First-principles data

compound; symmetry; system; method; result; experiment
Co3Ni5; P4/mmm; -; DFT-PBEsol; "average DOS within approximately ±0.2 eV of the Fermi level 1.026 states/eV per atom; DOS spin polarization near E_F -69.74 %; highest spin moment of any atom 1.682 μ_B; M_orb for the most magnetic atomic species 0.076 μ_B; Voigt–Reuss–Hill shear modulus 121.4 GPa; E_VRH 310.8 GPa"; -
hexagonal ordered Rb0.5K0.5BaSb; P-6m2; -; DFT-PBEsol; "C33 44.18 GPa; C44 16.93 GPa; Poisson's ratio ν_H in the Hill approximation 0.245; v_L (polycrystal) 3.078 km s⁻¹; transverse sound velocity v_t of the polycrystalline aggregate 1.789 km s⁻¹; elastic Debye temperature θ_D 175.8 K"; -
monoclinic arsenic trisulfide; P21/m; -; DFT-HSE06; calculated electronic band gap 1.3 eV; As2S3 (amorphous, glass): optical gap = 2.39 eV (approximate)
orthorhombic Fe5Ge2; Ibam; (001) in-plane biaxial strain of +2%, no out-of-plane cell relaxation; PBEsol+DMFT; "largest long-lived d-shell local moment in the paramagnetic state 2.140 μ_B; highest instantaneous on-site magnetic moment of the d electrons 2.496 μ_B"; -